| Compound | Symmetry | System | Functional | Result |
|---|---|---|---|---|
| PtAgBi2 (10-10) | P-3m1 | 7.7 Å film | BLYP | density of states within about 0.2 eV of the Fermi energy 0.452 states/eV per atom |
| Hf4IrAu (110) | P4/mmm | 6.8 Å film | DFT-LDA | density of states within about 0.2 eV of the Fermi energy 1.058 states/eV per atom |
| ZrTaC2 (100) | P4/nmm | 8.0 Å film | HSE06 hybrid DFT | density of states within about 0.2 eV of the Fermi energy 0.217 states/eV per atom |
| BaHg2 | Imma | (110) surface, 8.6 Å film | HSE06 hybrid DFT | density of states within about 0.2 eV of the Fermi energy 0.782 states/eV per atom |
| CoCu2Al | - | film with its surfaces parallel to the (11-20) planes, about 8 Å thick, with Ti for the outermost Al | GGA-PBEsol | density of states within about 0.2 eV of the Fermi energy 0.713 states/eV per atom; spin polarization P close to the Fermi level -31.57 %; highest spin magnetic moment among all atomic sites 0.969 Bohr magnetons |
| Sc4RhCu2Ga | R-3m | (10-10) surface, 4.0 Å film | BLYP | density of states within about 0.2 eV of the Fermi energy 1.044 states/eV per atom |
| Zr2ZnC | - | film with its surfaces parallel to the (001) planes, about 9 Å thick (on the ordered crystal's own axes), with Hg for the outermost Zn | GGA-PBEsol | density of states within about 0.2 eV of the Fermi energy 0.583 states/eV per atom |
| Ba3Al2Sn2 | - | film with its surfaces parallel to the (100) planes, about 11 Å thick, with In for the outermost Al | r2SCAN meta-GGA | density of states within about 0.2 eV of the Fermi energy 1.012 states/eV per atom |